Computed values

1. monoclinic CdZn5S3Se3 (Cm, No. 8): PBEsol theoretical largest gap near EF 1.371 eV, theoretical electronic gap between occupied and empty levels 1.371 eV